DFT results

With DFT-HSE06, we obtain for Ag on Zr's site in monoclinic ZrO2 (P21/c) (net spin 1 μB at charge -2 and 0 μB at charge -3) (remark: the host also self-traps holes; such values missed their lab check) an emission width at 0 K (hole capture at charge -3) of 0.42 eV.

Calculations on Co on B's site in BN (F-43m) (net spin 1 μB at charge +1 and 2 μB at charge 0) with DD-r2SCAN (remark: such values missed their lab check) yield an emission width at 0 K (electron capture at charge +1) of 0.56 eV and an emission width at 0 K (hole capture at charge 0) of 0.48 eV.

With DFT-HSE06, we obtain for the H_i-B_C complex in cubic diamond (C) (M_tot = 1 μ_B at q = -1, M_tot = 0 μ_B at q = -2) (remark: the pair isn't bound at some charges; such values missed their lab check) an emission width at 0 K (hole capture at charge -2) of 0.29 eV.

Calculations on the V_Zn-Cu_Zn complex in ZnO (M_tot = 4 μ_B at q = +1, M_tot = 3 μ_B at q = 0) with DFT-r2SCAN (remark: the spin is unsure; one charge would lose its carrier to a band; such values missed their lab check) yield an emission width at 0 K (electron capture at charge +1) of 0.29 eV.

Calculations on the Sb_Ga defect in GaP (M_tot = 1 μ_B at q = +1, M_tot = 0 μ_B at q = 0) with DFT-r2SCAN (remark: such values missed their lab check) yield an emission width at 0 K (electron capture at charge +1) of 0.11 eV and an emission width at 0 K (hole capture at charge 0) of 0.15 eV.

Calculations on the V_N-Ti_Si complex in beta-Si3N4 (P6_3/m, No. 176) (on N bonded to 3 Si at 1.73 Å on average, magnetization 0 μB per cell at charge +3 and 1 μB per cell at charge +2, not the lowest-energy form at charge +3) with DFT-HSE06 (remark: one charge is never the lowest (negative U); such values missed their lab check) yield an emission width at 0 K (electron capture at charge +3) of 0.44 eV.

Calculations on the V_Ga-F_O complex in beta-Ga2O3 (C2/m, No. 12) (Ga site with 4 O neighbours at a mean 1.84 Å and O site with 3 Ga neighbours at a mean 1.91 Å, magnetic moment 3 μ_B at q = +1 and 2 μ_B at q = 0, metastable configuration at q = +1) with DD-r2SCAN (remark: such values missed their lab check) yield an emission width at 0 K (electron capture at charge +1) of 0.60 eV.

Calculations on Te on Si's site next to interstitial O in diamond cubic Si (Fd-3m) (net spin 1 μB at charge +1 and 0 μB at charge 0) with DD-r2SCAN (remark: depends on the cell's size; such values missed their lab check) yield an emission width at 0 K (electron capture at charge +1) of 0.04 eV and an emission width at 0 K (hole capture at charge 0) of 0.04 eV.

With DFT-r2SCAN, we obtain for Fe on Al's site in rhombohedral LaAlO3 (R-3c) (net spin 3 μB at charge +2 and 2 μB at charge +1) (remark: the spin is unsure; such values missed their lab check) an emission width at 0 K (electron capture at charge +2) of 0.47 eV.

Calculations on F on N's site next to Sc on Ga's site in wurtzite GaN (P63mc) (net spin 1 μB at charge +1 and 0 μB at charge 0) with DFT-r2SCAN (remark: one charge is never the lowest (negative U); it has rearranged away from the named sites; such values missed their lab check) yield an emission width at 0 K (hole capture at charge 0) of 0.44 eV.

With DD-r2SCAN, we obtain for the V_O-Sc_Hf complex in monoclinic HfO2 (on O bonded to 3 Hf at 2.08 Å on average, magnetization 1 μB per cell at charge 0 and 0 μB per cell at charge -1, not the lowest-energy form at charge -1) (remark: the host also self-traps holes; such values missed their lab check) an emission width at 0 K (hole capture at charge -1) of 0.50 eV.

With DD-r2SCAN, we obtain for interstitial C next to interstitial O in 4H-SiC (P63mc) (net spin 1 μB at charge +1 and 0 μB at charge 0) (remark: such values missed their lab check) an emission width at 0 K (electron capture at charge +1) of 0.28 eV and an emission width at 0 K (hole capture at charge 0) of 0.49 eV.

Calculations on the Si_La defect in hexagonal La2O3 (M_tot = 0 μ_B at q = +1, M_tot = 1 μ_B at q = 0) with HISS (remark: one charge is never the lowest (negative U); depends on the cell's size; the host also self-traps holes; such values missed their lab check) yield an emission width at 0 K (hole capture at charge 0) of 0.48 eV.

Calculations on the C_O defect in alpha-Al2O3 (spin magnetic moments of 1 and 0 μB in charge states -1 and -2, respectively, metastable in charge state -2) with DD-r2SCAN (remark: such values missed their lab check) yield an emission width at 0 K (electron capture at charge -1) of 0.77 eV and an emission width at 0 K (hole capture at charge -2) of 0.79 eV.

With HISS, we obtain for the Cr_B defect in zinc-blende BAs (M_tot = 2 μ_B at q = +1, M_tot = 3 μ_B at q = 0) (remark: may be a broken-symmetry spin state; such values missed their lab check) an emission width at 0 K (electron capture at charge +1) of 0.12 eV.

Calculations on the Ti_Zn defect in zinc-blende ZnS (F-43m, No. 216) (M_tot = 0 μ_B at q = +2, M_tot = 1 μ_B at q = +1) with DD-r2SCAN (remark: such values missed their lab check) yield an emission width at 0 K (electron capture at charge +2) of 0.31 eV.